At the DFT (r2SCAN) level, Ca migration by the vacancy mechanism in Nb4N3 [I4/mmm] (on Nb's site, paired with a vacancy of Nb) shows a QTAIM charge of Ca in the ground-state configuration of 1.29 e, a μ(Ca) in the lowest-energy state of 0 μB, a defect relaxation volume in the ground state of 1.7 Å^3 and a shortest Ca-N distance in the lowest-energy state of 2.28 angstrom.
According to DFT (r2SCAN), the (F_O–Ca_La) defect complex in rhombohedral lanthanum aluminum oxide [R3̄c] (charge 0, atom: Ca with 1 F at 2.51 Å, 11 O at 2.52 to 2.87 Å and 2 Al at 3.15 Å, part of the defect) has a net Bader charge on Ca in the ground state of 1.62 e.
According to DFT (r2SCAN), vacancy-assisted Ca migration in orthorhombic molybdenum hemicarbide [Pbcn] (Mo-site substitution plus Mo vacancy, a < c < b cell convention) has a Bader charge on Ca at the saddle point of 1.23 e, a magnetic moment of Ca at the transition state of 0 μB, a saddle-point relaxation volume of 4.7 Å^3, a closest Ca-C contact in the saddle-point configuration of 2.28 angstrom and a closest Ca-Mo contact in the saddle-point configuration of 2.96 angstrom.